Simulation summary

Calculations on Ga vacancy near the pseudomorphic Al₀.₂₅Ga₀.₇₅N/GaN(0001) interface (GaN (0001̄) N-face against Al₀.₂₅Ga₀.₇₅N, interface 2, 1.0 Å into Al₀.₂₅Ga₀.₇₅N, site bonded to 4 N) with hybrid DFT (HSE06) (remark: one site in one model; a metastable level; a broken-symmetry spin state; this method missed its lab check) yield a vertical trap level above EV of GaN, charge state +1 → 0 of 1.03 eV, a Franck-Condon shift in the final state of the +1 → 0 charge transition of 0.36 eV, a vertical trap level above EV of GaN, charge state 0 → +1 of 0.31 eV, a Franck-Condon shift in the final state of the 0 → +1 charge transition of 0.35 eV and a total mass-weighted displacement, +1/0 of 1.5 amu^½ Å.
Calculations on Ga vacancy near the pseudomorphic Al₀.₅Ga₀.₅N/GaN(0001) interface (GaN (0001̄) N-face against Al₀.₅Ga₀.₅N, interface 2, 3.5 Å into Al₀.₅Ga₀.₅N, site bonded to 4 N) with hybrid DFT (HSE06) (remark: one site in one model; a metastable level; the defect moves or rebonds away from this site; this method missed its lab check; includes rebonding) yield a vertical trap level above EV of GaN, charge state +3 → +2 of 1.97 eV, a Franck-Condon shift in the final state of the +3 → +2 charge transition of 1.11 eV, a vertical trap level above EV of GaN, charge state +2 → +3 of -0.40 eV, a Franck-Condon shift in the final state of the +2 → +3 charge transition of 1.26 eV and a total mass-weighted displacement, +3/+2 of 4.2 amu^½ Å.